Relaxed structures from a DFT study of O3 adsorbed on Ru(10-15) precovered with 1.2 dmbd per nm²

They can include metastable forms and reference structures, such as a clean host or a free molecule. Learned potentials proposed many of the starting structures, and made any amorphous part.

A slab (C12H20O3Ru100), relaxed in rev-vdW-DF2 with the first 50 atoms held:
135
Lattice="14.2115 0 0 -6.4626 11.9131 0 0 0 25" pbc="T T F"
Ru 7.378 0.919 6
Ru 6.086 3.301 6
Ru 4.793 5.684 6
Ru 3.501 8.067 6
Ru 2.208 10.449 6
Ru 0.273 0.148 6.134
Ru -1.02 2.53 6.134
Ru -2.312 4.913 6.134
Ru -3.605 7.296 6.134
Ru -4.897 9.678 6.134
Ru 4.793 1.058 6.803
Ru 3.501 3.441 6.803
Ru 2.208 5.824 6.803
Ru 0.916 8.206 6.803
Ru -0.377 10.589 6.803
Ru 11.899 0.287 6.937
Ru 10.607 2.67 6.937
Ru 9.314 5.053 6.937
Ru 8.022 7.435 6.937
Ru 6.729 9.818 6.937
Ru 2.208 1.198 7.607
Ru 0.916 3.581 7.607
Ru -0.377 5.963 7.607
Ru -1.669 8.346 7.607
Ru -2.962 10.729 7.607
Ru 9.314 0.427 7.741
Ru 8.022 2.81 7.741
Ru 6.729 5.192 7.741
Ru 5.437 7.575 7.741
Ru 4.144 9.957 7.741
Ru -0.377 1.338 8.411
Ru -1.669 3.72 8.411
Ru -2.962 6.103 8.411
Ru -4.254 8.485 8.411
Ru -5.547 10.868 8.411
Ru 6.729 0.567 8.544
Ru 5.437 2.949 8.544
Ru 4.144 5.332 8.544
Ru 2.852 7.714 8.544
Ru 1.559 10.097 8.544
Ru 11.25 1.477 9.214
Ru 9.957 3.86 9.214
Ru 8.665 6.242 9.214
Ru 7.372 8.625 9.214
Ru 6.08 11.008 9.214
Ru 4.144 0.706 9.348
Ru 2.852 3.089 9.348
Ru 1.559 5.471 9.348
Ru 0.267 7.854 9.348
Ru -1.026 10.237 9.348
Ru 8.675 1.619 10.009
Ru 7.384 4 10.017
Ru 6.086 6.387 10.024
Ru 4.795 8.772 10.021
Ru 3.502 11.152 10.014
Ru 1.577 0.844 10.121
Ru 0.276 3.232 10.116
Ru -1.025 5.607 10.118
Ru -2.312 7.999 10.125
Ru -3.608 10.377 10.127
Ru 6.084 1.761 10.789
Ru 4.793 4.14 10.765
Ru 3.498 6.518 10.775
Ru 2.197 8.902 10.798
Ru 0.911 11.29 10.792
Ru 13.173 0.977 10.935
Ru 10.587 5.758 10.945
Ru 9.295 8.121 10.921
Ru 8.011 10.511 10.948
Ru 11.883 3.366 10.953
Ru 3.484 1.906 11.647
Ru 2.19 4.273 11.621
Ru 0.881 6.658 11.613
Ru 10.597 1.131 11.717
Ru 9.296 3.508 11.726
Ru 7.998 5.888 11.714
Ru 6.72 8.273 11.713
Ru -0.392 9.034 11.651
Ru 5.419 10.657 11.721
Ru -1.705 11.408 11.665
Ru 0.908 2.021 12.317
Ru -0.388 4.397 12.331
Ru -1.688 6.799 12.324
Ru -3.007 9.159 12.345
Ru -4.285 11.557 12.343
Ru 7.974 1.24 12.471
Ru 6.684 3.611 12.473
Ru 5.396 5.996 12.463
Ru 4.11 8.407 12.459
Ru 2.797 10.761 12.474
Ru 12.655 2.19 13.125
Ru 5.498 1.42 13.225
Ru 11.35 4.625 13.165
Ru 9.962 6.922 13.153
Ru 8.729 9.362 13.193
Ru 0.315 10.965 13.229
Ru 7.386 11.826 13.169
Ru 4.166 3.793 13.292
Ru 2.859 6.183 13.281
Ru 1.59 8.607 13.271
H 8.22 5.538 14.748
O 8.219 9.374 14.834
O 13.084 0.194 14.914
O 12.413 1.443 14.909
H 8.974 3.568 15.03
C 8.869 6.383 14.992
H 1.073 4.772 15.137
C 2.204 7.239 15.142
C -2.027 4.593 15.24
H 5.573 6.613 15.185
C 10.778 4.785 15.272
C 3.259 4.968 15.343
H -1.356 5.448 15.343
C 10.229 6.157 15.305
C 3.396 6.42 15.326
H 1.929 3.257 15.438
C 4.415 4.097 15.41
H 8.367 7.274 15.372
H 4.705 8.146 15.371
H 2.35 8.309 15.41
H 1.234 6.851 15.471
H 10.404 2.674 15.589
H -1.614 3.641 15.575
C 9.874 3.633 15.661
C 1.921 4.33 15.678
H 5.388 4.533 15.651
C 4.706 7.087 15.675
H -2.188 7.363 15.67
H 4.25 3.127 15.895
C -3.215 7.236 16.042
H -3.727 8.204 15.961
H 9.538 3.773 16.705
H 1.732 4.441 16.762
H 4.876 7.045 16.767
H -3.151 6.963 17.112

A slab (C12H20O3Ru100), relaxed in rev-vdW-DF2 with the first 50 atoms held:
135
Lattice="14.2115 0 0 -6.4626 11.9131 0 0 0 25" pbc="T T F"
Ru 7.378 0.919 6
Ru 6.086 3.301 6
Ru 4.793 5.684 6
Ru 3.501 8.067 6
Ru 2.208 10.449 6
Ru 0.273 0.148 6.134
Ru -1.02 2.53 6.134
Ru -2.312 4.913 6.134
Ru -3.605 7.296 6.134
Ru -4.897 9.678 6.134
Ru 4.793 1.058 6.803
Ru 3.501 3.441 6.803
Ru 2.208 5.824 6.803
Ru 0.916 8.206 6.803
Ru -0.377 10.589 6.803
Ru 11.899 0.287 6.937
Ru 10.607 2.67 6.937
Ru 9.314 5.053 6.937
Ru 8.022 7.435 6.937
Ru 6.729 9.818 6.937
Ru 2.208 1.198 7.607
Ru 0.916 3.581 7.607
Ru -0.377 5.963 7.607
Ru -1.669 8.346 7.607
Ru -2.962 10.729 7.607
Ru 9.314 0.427 7.741
Ru 8.022 2.81 7.741
Ru 6.729 5.192 7.741
Ru 5.437 7.575 7.741
Ru 4.144 9.957 7.741
Ru -0.377 1.338 8.411
Ru -1.669 3.72 8.411
Ru -2.962 6.103 8.411
Ru -4.254 8.485 8.411
Ru -5.547 10.868 8.411
Ru 6.729 0.567 8.544
Ru 5.437 2.949 8.544
Ru 4.144 5.332 8.544
Ru 2.852 7.714 8.544
Ru 1.559 10.097 8.544
Ru 11.25 1.477 9.214
Ru 9.957 3.86 9.214
Ru 8.665 6.242 9.214
Ru 7.372 8.625 9.214
Ru 6.08 11.008 9.214
Ru 4.144 0.706 9.348
Ru 2.852 3.089 9.348
Ru 1.559 5.471 9.348
Ru 0.267 7.854 9.348
Ru -1.026 10.237 9.348
Ru 8.67 1.619 10.019
Ru 7.38 4.005 10.026
Ru 6.086 6.393 10.021
Ru 4.797 8.771 10.015
Ru 3.506 11.149 10.016
Ru 1.558 0.849 10.116
Ru 0.279 3.231 10.125
Ru -1.016 5.621 10.122
Ru -2.317 7.994 10.123
Ru -3.608 10.38 10.12
Ru 6.072 1.764 10.776
Ru 4.79 4.145 10.765
Ru 3.503 6.524 10.793
Ru 2.205 8.909 10.793
Ru 0.905 11.285 10.796
Ru 11.876 3.361 10.947
Ru 9.295 8.115 10.928
Ru 8.004 10.506 10.923
Ru 13.184 0.978 10.951
Ru 10.596 5.738 10.96
Ru 3.471 1.883 11.626
Ru 2.199 4.262 11.648
Ru -1.693 11.401 11.612
Ru 10.583 1.124 11.71
Ru 9.29 3.501 11.714
Ru 8.006 5.881 11.712
Ru 0.89 6.653 11.657
Ru 6.72 8.268 11.72
Ru -0.398 9.042 11.652
Ru 5.44 10.655 11.72
Ru 0.895 2.035 12.337
Ru -0.405 4.416 12.331
Ru -1.686 6.794 12.331
Ru -3.021 9.183 12.332
Ru -4.285 11.555 12.322
Ru 7.988 1.249 12.455
Ru 6.677 3.634 12.467
Ru 5.378 6.015 12.477
Ru 4.092 8.392 12.473
Ru 2.791 10.777 12.475
Ru 12.572 2.283 13.138
Ru 8.708 9.385 13.132
Ru 11.328 4.55 13.164
Ru 2.896 6.217 13.228
Ru 10.039 6.993 13.206
Ru 1.611 8.582 13.228
Ru 7.438 11.746 13.208
Ru 5.445 1.4 13.284
Ru 4.151 3.801 13.288
Ru 0.33 10.932 13.269
O 11.639 2.362 14.812
O 10.942 3.575 14.839
O 6.912 11.812 14.837
H 7.918 5.998 14.853
C 5.995 0.272 15.138
H 3.307 0.643 15.148
H 6.806 7.356 15.085
H -2.961 9.505 15.094
H 7.281 3.448 15.19
C 8.877 7.957 15.197
C 5.949 1.718 15.326
C 4.651 2.384 15.343
C 10.596 6.174 15.255
C -3.942 7.559 15.301
C 8.497 9.336 15.265
H 8.11 1.893 15.365
H 2.494 2.182 15.444
C 4.54 3.828 15.406
C 7.772 6.938 15.404
H -1.871 8.144 15.441
H 0.515 11.733 15.399
H 9.856 5.424 15.537
H -2.59 5.906 15.515
H 7.46 9.553 15.533
H -1.314 11.578 15.473
C 3.395 1.6 15.684
C 7.218 2.46 15.675
H 5.431 4.411 15.651
C -2.866 8.559 15.654
H -5.007 10.072 15.658
H 3.634 4.211 15.89
H 7.711 6.697 16.482
H -2.919 8.797 16.733
H 3.388 1.387 16.769
H 7.277 2.619 16.768

A slab (C12H20O3Ru100), relaxed in rev-vdW-DF2 with the first 50 atoms held:
135
Lattice="14.2115 0 0 -6.4626 11.9131 0 0 0 25" pbc="T T F"
Ru 7.378 0.919 6
Ru 6.086 3.301 6
Ru 4.793 5.684 6
Ru 3.501 8.067 6
Ru 2.208 10.449 6
Ru 0.273 0.148 6.134
Ru -1.02 2.53 6.134
Ru -2.312 4.913 6.134
Ru -3.605 7.296 6.134
Ru -4.897 9.678 6.134
Ru 4.793 1.058 6.803
Ru 3.501 3.441 6.803
Ru 2.208 5.824 6.803
Ru 0.916 8.206 6.803
Ru -0.377 10.589 6.803
Ru 11.899 0.287 6.937
Ru 10.607 2.67 6.937
Ru 9.314 5.053 6.937
Ru 8.022 7.435 6.937
Ru 6.729 9.818 6.937
Ru 2.208 1.198 7.607
Ru 0.916 3.581 7.607
Ru -0.377 5.963 7.607
Ru -1.669 8.346 7.607
Ru -2.962 10.729 7.607
Ru 9.314 0.427 7.741
Ru 8.022 2.81 7.741
Ru 6.729 5.192 7.741
Ru 5.437 7.575 7.741
Ru 4.144 9.957 7.741
Ru -0.377 1.338 8.411
Ru -1.669 3.72 8.411
Ru -2.962 6.103 8.411
Ru -4.254 8.485 8.411
Ru -5.547 10.868 8.411
Ru 6.729 0.567 8.544
Ru 5.437 2.949 8.544
Ru 4.144 5.332 8.544
Ru 2.852 7.714 8.544
Ru 1.559 10.097 8.544
Ru 11.25 1.477 9.214
Ru 9.957 3.86 9.214
Ru 8.665 6.242 9.214
Ru 7.372 8.625 9.214
Ru 6.08 11.008 9.214
Ru 4.144 0.706 9.348
Ru 2.852 3.089 9.348
Ru 1.559 5.471 9.348
Ru 0.267 7.854 9.348
Ru -1.026 10.237 9.348
Ru 8.673 1.625 10.018
Ru 7.38 3.998 10.025
Ru 6.082 6.386 10.027
Ru 4.797 8.774 10.031
Ru 3.5 11.15 10.012
Ru 1.554 0.851 10.118
Ru 0.272 3.224 10.12
Ru -1.016 5.614 10.13
Ru -2.311 8 10.121
Ru -3.599 10.373 10.117
Ru 6.076 1.758 10.799
Ru 4.786 4.149 10.776
Ru 3.497 6.525 10.764
Ru 2.206 8.905 10.795
Ru 0.916 11.291 10.792
Ru 13.162 0.977 10.924
Ru 10.575 5.75 10.93
Ru 9.281 8.121 10.929
Ru 8.011 10.507 10.95
Ru 11.891 3.352 10.971
Ru 3.463 1.872 11.612
Ru 2.183 4.269 11.621
Ru 0.909 6.646 11.647
Ru 10.586 1.122 11.717
Ru 9.296 3.511 11.728
Ru 7.993 5.882 11.712
Ru 6.719 8.25 11.723
Ru -0.4 9.035 11.657
Ru 5.42 10.654 11.722
Ru -1.695 11.417 11.65
Ru 0.859 1.983 12.337
Ru -0.384 4.417 12.324
Ru -1.707 6.786 12.326
Ru -3.016 9.174 12.327
Ru -4.235 11.578 12.299
Ru 7.956 1.248 12.479
Ru 6.685 3.625 12.473
Ru 5.372 6.014 12.478
Ru 4.079 8.388 12.485
Ru 2.799 10.775 12.475
Ru 11.335 4.604 13.147
Ru 12.571 2.206 13.154
Ru 10.009 7.001 13.165
Ru 1.603 8.6 13.231
Ru 8.704 9.399 13.206
Ru 0.314 10.966 13.227
Ru 7.466 11.627 13.17
Ru 5.481 1.403 13.269
Ru 4.132 3.778 13.287
Ru 2.844 6.18 13.3
O 7.899 10.475 14.604
O 12.205 1.622 14.868
H 8.256 5.27 14.869
H 1.785 2.974 15.023
C 4.466 2.564 15.122
H -1.556 7.287 15.147
H 0.977 4.532 15.241
C 10.401 5.555 15.208
C 9.286 7.801 15.165
H 3.584 1.947 15.315
H 9.148 3.796 15.281
C 3.138 4.693 15.324
C 11.572 4.731 15.286
C -3.726 7.011 15.258
C 4.418 3.995 15.388
C 3.061 6.135 15.439
H 8.312 7.349 15.363
H -2.484 8.767 15.445
H 5.411 2.078 15.454
C 9.077 4.875 15.483
H -1.679 5.191 15.532
H 5.816 5.671 15.46
H 9.372 8.828 15.533
C 1.845 3.933 15.557
H 11.427 3.732 15.713
H 6.536 4.069 15.722
C -2.44 7.691 15.667
O 11.325 1.535 15.806
H 3.949 6.689 15.752
C 5.648 4.684 15.918
H 2.135 6.528 15.874
H 8.813 5.014 16.548
H 1.745 3.726 16.639
H -2.279 7.566 16.754
H 5.56 4.826 17.011

A slab (C12H20O3Ru100), relaxed in rev-vdW-DF2 with the first 50 atoms held:
135
Lattice="14.2115 0 0 -6.4626 11.9131 0 0 0 25" pbc="T T F"
Ru 7.378 0.919 6
Ru 6.086 3.301 6
Ru 4.793 5.684 6
Ru 3.501 8.067 6
Ru 2.208 10.449 6
Ru 0.273 0.148 6.134
Ru -1.02 2.53 6.134
Ru -2.312 4.913 6.134
Ru -3.605 7.296 6.134
Ru -4.897 9.678 6.134
Ru 4.793 1.058 6.803
Ru 3.501 3.441 6.803
Ru 2.208 5.824 6.803
Ru 0.916 8.206 6.803
Ru -0.377 10.589 6.803
Ru 11.899 0.287 6.937
Ru 10.607 2.67 6.937
Ru 9.314 5.053 6.937
Ru 8.022 7.435 6.937
Ru 6.729 9.818 6.937
Ru 2.208 1.198 7.607
Ru 0.916 3.581 7.607
Ru -0.377 5.963 7.607
Ru -1.669 8.346 7.607
Ru -2.962 10.729 7.607
Ru 9.314 0.427 7.741
Ru 8.022 2.81 7.741
Ru 6.729 5.192 7.741
Ru 5.437 7.575 7.741
Ru 4.144 9.957 7.741
Ru -0.377 1.338 8.411
Ru -1.669 3.72 8.411
Ru -2.962 6.103 8.411
Ru -4.254 8.485 8.411
Ru -5.547 10.868 8.411
Ru 6.729 0.567 8.544
Ru 5.437 2.949 8.544
Ru 4.144 5.332 8.544
Ru 2.852 7.714 8.544
Ru 1.559 10.097 8.544
Ru 11.25 1.477 9.214
Ru 9.957 3.86 9.214
Ru 8.665 6.242 9.214
Ru 7.372 8.625 9.214
Ru 6.08 11.008 9.214
Ru 4.144 0.706 9.348
Ru 2.852 3.089 9.348
Ru 1.559 5.471 9.348
Ru 0.267 7.854 9.348
Ru -1.026 10.237 9.348
Ru 8.667 1.619 10.031
Ru 7.369 4.007 10.027
Ru 6.081 6.39 10.034
Ru 4.794 8.77 10.027
Ru 3.498 11.148 10.03
Ru 1.565 0.858 10.12
Ru 0.278 3.231 10.125
Ru -1.016 5.618 10.117
Ru -2.308 8.001 10.122
Ru -3.607 10.382 10.114
Ru 4.793 4.148 10.749
Ru 6.088 1.764 10.777
Ru 3.501 6.519 10.773
Ru 2.192 8.915 10.773
Ru 0.91 11.29 10.776
Ru 13.169 0.978 10.948
Ru 11.892 3.352 10.94
Ru 10.595 5.738 10.918
Ru 9.303 8.125 10.945
Ru 7.993 10.514 10.944
Ru 0.894 6.662 11.647
Ru -0.395 9.04 11.643
Ru -1.68 11.4 11.638
Ru 10.574 1.115 11.729
Ru 3.472 1.87 11.656
Ru 9.282 3.5 11.71
Ru 2.165 4.268 11.672
Ru 8.044 5.896 11.702
Ru 6.693 8.255 11.759
Ru 5.39 10.646 11.757
Ru 0.862 2.01 12.348
Ru -0.388 4.418 12.315
Ru -1.705 6.794 12.323
Ru -3.003 9.185 12.33
Ru -4.297 11.551 12.331
Ru 7.938 1.262 12.481
Ru 6.752 3.624 12.517
Ru 5.405 6.086 12.532
Ru 4.093 8.368 12.478
Ru 2.782 10.752 12.486
Ru 12.599 2.222 13.123
Ru 11.297 4.569 13.141
Ru 10.039 6.989 13.143
Ru 8.698 9.366 13.092
Ru 7.411 11.732 13.092
Ru 4.162 3.801 13.178
Ru 5.375 1.42 13.298
Ru 2.823 6.172 13.316
Ru 1.559 8.558 13.32
Ru 0.318 10.972 13.332
O 5.822 4.725 13.941
H 8.927 3.819 14.851
C 11.6 3.394 15.018
H 8.076 1.701 15.11
O 2.145 6.489 15.053
O 1.492 7.779 15.068
H -2.289 10.747 15.128
C 11.568 4.834 15.236
H 8.117 5.348 15.194
C 10.278 5.519 15.197
H -1.278 6.548 15.249
H 10.717 2.794 15.257
H 12.552 2.911 15.329
C 10.175 6.957 15.29
C 5.453 0.6 15.39
C 5.321 2.02 15.401
C 8.999 4.743 15.443
H -0.49 4.973 15.411
C 0.313 11.873 15.417
H 3.307 0.338 15.469
C 0.451 10.46 15.466
H 8.913 0.217 15.624
H 6.175 2.67 15.602
H -3.159 7.531 15.599
C 7.991 0.802 15.746
H 4.359 2.434 15.722
C -1.389 5.544 15.689
H 9.236 7.339 15.708
H -0.409 9.813 15.657
C -2.241 11.686 15.698
H 1.401 10.053 15.812
H 8.944 4.472 16.514
H 7.929 1.148 16.794
H -1.395 5.658 16.788
H -2.251 11.436 16.775

A slab (C12H20O3Ru100), relaxed in rev-vdW-DF2 with the first 50 atoms held:
135
Lattice="14.2115 0 0 -6.4626 11.9131 0 0 0 27.5" pbc="T T F"
Ru 7.378 0.919 6
Ru 6.086 3.301 6
Ru 4.793 5.684 6
Ru 3.501 8.067 6
Ru 2.208 10.449 6
Ru 0.273 0.148 6.134
Ru -1.02 2.53 6.134
Ru -2.312 4.913 6.134
Ru -3.605 7.296 6.134
Ru -4.897 9.678 6.134
Ru 4.793 1.058 6.803
Ru 3.501 3.441 6.803
Ru 2.208 5.824 6.803
Ru 0.916 8.206 6.803
Ru -0.377 10.589 6.803
Ru 11.899 0.287 6.937
Ru 10.607 2.67 6.937
Ru 9.314 5.053 6.937
Ru 8.022 7.435 6.937
Ru 6.729 9.818 6.937
Ru 2.208 1.198 7.607
Ru 0.916 3.581 7.607
Ru -0.377 5.963 7.607
Ru -1.669 8.346 7.607
Ru -2.962 10.729 7.607
Ru 9.314 0.427 7.741
Ru 8.022 2.81 7.741
Ru 6.729 5.192 7.741
Ru 5.437 7.575 7.741
Ru 4.144 9.957 7.741
Ru -0.377 1.338 8.41
Ru -1.669 3.72 8.41
Ru -2.962 6.103 8.41
Ru -4.254 8.485 8.41
Ru -5.547 10.868 8.41
Ru 6.729 0.567 8.544
Ru 5.437 2.949 8.544
Ru 4.144 5.332 8.544
Ru 2.852 7.714 8.544
Ru 1.559 10.097 8.544
Ru 11.25 1.477 9.214
Ru 9.957 3.86 9.214
Ru 8.665 6.242 9.214
Ru 7.372 8.625 9.214
Ru 6.08 11.008 9.214
Ru 4.144 0.706 9.348
Ru 2.852 3.089 9.348
Ru 1.559 5.471 9.348
Ru 0.267 7.854 9.348
Ru -1.026 10.237 9.348
Ru 8.673 1.619 10.022
Ru 7.378 4.002 10.026
Ru 6.082 6.394 10.019
Ru 4.796 8.773 10.014
Ru 3.506 11.151 10.015
Ru 1.562 0.85 10.115
Ru 0.277 3.236 10.119
Ru -1.016 5.617 10.119
Ru -2.315 7.997 10.115
Ru -3.609 10.379 10.118
Ru 6.071 1.764 10.777
Ru 4.787 4.145 10.765
Ru 3.499 6.521 10.795
Ru 2.203 8.907 10.795
Ru 0.903 11.287 10.796
Ru 13.168 0.985 10.943
Ru 11.879 3.36 10.947
Ru 10.597 5.735 10.94
Ru 9.297 8.121 10.919
Ru 8.006 10.502 10.951
Ru 3.472 1.888 11.628
Ru -1.699 11.399 11.615
Ru 10.577 1.118 11.748
Ru 9.283 3.494 11.732
Ru 2.201 4.261 11.655
Ru 7.994 5.879 11.708
Ru 0.889 6.648 11.66
Ru 6.721 8.262 11.728
Ru -0.4 9.039 11.653
Ru 5.42 10.649 11.747
Ru 0.873 2.022 12.334
Ru -0.423 4.405 12.34
Ru -1.682 6.798 12.319
Ru -3.005 9.182 12.327
Ru -4.294 11.558 12.328
Ru 7.987 1.252 12.46
Ru 6.67 3.633 12.469
Ru 5.376 6.011 12.478
Ru 4.093 8.394 12.473
Ru 2.792 10.778 12.475
Ru 12.59 2.21 13.093
Ru 11.314 4.603 13.123
Ru 10 6.946 13.143
Ru 8.745 9.366 13.15
Ru 7.406 11.751 13.094
Ru 2.896 6.217 13.231
Ru 1.609 8.58 13.231
Ru 5.441 1.392 13.285
Ru 4.156 3.798 13.299
Ru 0.322 10.924 13.272
H 7.644 6.091 14.878
C 10.32 5.766 15.026
C 5.943 0.232 15.138
H 3.259 0.596 15.067
H 6.786 7.615 15.129
C 10.242 7.201 15.25
C 8.935 7.85 15.194
H -2.654 8.941 15.247
C 5.89 1.674 15.344
C 4.59 2.335 15.341
H 7.215 3.411 15.278
H 9.452 5.142 15.252
H 11.281 5.312 15.348
C 8.797 9.284 15.299
H 8.041 1.85 15.441
H 2.434 2.128 15.376
C 4.472 3.776 15.43
C 7.675 7.042 15.429
H -1.371 11.532 15.45
H 0.459 11.692 15.415
H -1.834 7.384 15.494
C 3.328 1.54 15.628
C 7.144 2.414 15.743
H 5.353 4.359 15.71
C -2.749 7.951 15.722
H 7.835 9.636 15.691
H -4.564 9.868 15.666
H 3.551 4.147 15.896
H 7.6 6.826 16.511
H 3.295 1.29 16.704
H 7.171 2.547 16.84
H -2.819 8.118 16.811
O -3.381 10.648 18.035
O -4.05 8.699 18.878
O -3.896 9.983 19.039

A slab (C12H20O3Ru100), relaxed in rev-vdW-DF2 with the first 50 atoms held:
135
Lattice="14.2115 0 0 -6.4626 11.9131 0 0 0 25" pbc="T T F"
Ru 7.378 0.919 6
Ru 6.086 3.301 6
Ru 4.793 5.684 6
Ru 3.501 8.067 6
Ru 2.208 10.449 6
Ru 0.273 0.148 6.134
Ru -1.02 2.53 6.134
Ru -2.312 4.913 6.134
Ru -3.605 7.296 6.134
Ru -4.897 9.678 6.134
Ru 4.793 1.058 6.803
Ru 3.501 3.441 6.803
Ru 2.208 5.824 6.803
Ru 0.916 8.206 6.803
Ru -0.377 10.589 6.803
Ru 11.899 0.287 6.937
Ru 10.607 2.67 6.937
Ru 9.314 5.053 6.937
Ru 8.022 7.435 6.937
Ru 6.729 9.818 6.937
Ru 2.208 1.198 7.607
Ru 0.916 3.581 7.607
Ru -0.377 5.963 7.607
Ru -1.669 8.346 7.607
Ru -2.962 10.729 7.607
Ru 9.314 0.427 7.741
Ru 8.022 2.81 7.741
Ru 6.729 5.192 7.741
Ru 5.437 7.575 7.741
Ru 4.144 9.957 7.741
Ru -0.377 1.338 8.411
Ru -1.669 3.72 8.411
Ru -2.962 6.103 8.411
Ru -4.254 8.485 8.411
Ru -5.547 10.868 8.411
Ru 6.729 0.567 8.544
Ru 5.437 2.949 8.544
Ru 4.144 5.332 8.544
Ru 2.852 7.714 8.544
Ru 1.559 10.097 8.544
Ru 11.25 1.477 9.214
Ru 9.957 3.86 9.214
Ru 8.665 6.242 9.214
Ru 7.372 8.625 9.214
Ru 6.08 11.008 9.214
Ru 4.144 0.706 9.348
Ru 2.852 3.089 9.348
Ru 1.559 5.471 9.348
Ru 0.267 7.854 9.348
Ru -1.026 10.237 9.348
Ru 8.676 1.621 10.016
Ru 7.381 4.002 10.021
Ru 6.086 6.386 10.024
Ru 4.789 8.776 10.018
Ru 3.504 11.156 10.013
Ru 1.561 0.848 10.117
Ru 0.269 3.232 10.114
Ru -1.015 5.619 10.119
Ru -2.308 8 10.119
Ru -3.608 10.38 10.114
Ru 6.073 1.756 10.796
Ru 4.779 4.146 10.776
Ru 3.494 6.526 10.765
Ru 2.207 8.904 10.795
Ru 0.91 11.289 10.795
Ru 11.876 3.367 10.942
Ru 10.588 5.742 10.946
Ru 9.305 8.116 10.938
Ru 8.005 10.505 10.919
Ru 13.176 0.971 10.951
Ru 3.472 1.869 11.616
Ru 2.178 4.272 11.625
Ru 10.591 1.119 11.746
Ru 9.285 3.501 11.748
Ru 7.991 5.877 11.731
Ru 0.908 6.645 11.654
Ru 6.701 8.262 11.706
Ru -0.404 9.032 11.66
Ru 5.428 10.646 11.726
Ru -1.692 11.422 11.655
Ru 0.876 2.026 12.328
Ru -0.419 4.405 12.333
Ru -1.716 6.788 12.339
Ru -2.974 9.18 12.319
Ru -4.296 11.565 12.326
Ru 7.962 1.246 12.475
Ru 6.698 3.636 12.458
Ru 5.38 6.016 12.466
Ru 4.083 8.393 12.477
Ru 2.8 10.777 12.472
Ru 12.576 2.221 13.094
Ru 11.299 4.592 13.092
Ru 10.022 6.982 13.123
Ru 8.704 9.326 13.137
Ru 7.453 11.745 13.148
Ru 1.604 8.602 13.231
Ru 0.317 10.963 13.232
Ru 5.492 1.398 13.273
Ru 4.15 3.782 13.275
Ru 2.864 6.185 13.296
H 6.318 8.468 14.831
C 8.99 8.104 15.001
C 4.682 2.629 15.121
H 2 2.997 15.068
H 5.475 9.996 15.11
H 8.114 7.485 15.209
C 8.927 9.538 15.246
C 7.629 10.204 15.188
C 4.633 4.069 15.329
C 3.333 4.731 15.344
H 5.952 5.811 15.294
H 9.944 7.636 15.331
H -3.953 11.27 15.308
C 7.504 11.64 15.297
H 5.668 2.183 15.39
H 6.784 4.246 15.405
H 1.179 4.531 15.408
C 3.219 6.173 15.421
C 6.357 9.407 15.403
H 3.838 2.016 15.46
H -3.146 9.7 15.479
C 2.076 3.937 15.636
H 13.009 0.09 15.689
H 0.614 0.305 15.652
C 5.888 4.8 15.73
H 4.103 6.757 15.687
C -4.056 10.262 15.738
H 2.303 6.547 15.894
H 6.27 9.163 16.478
H 2.082 3.668 16.707
H 5.92 4.893 16.831
H -4.094 10.382 16.834
O 3.015 1.065 17.427
O 4.071 2.869 18.198
O 3.846 1.587 18.303
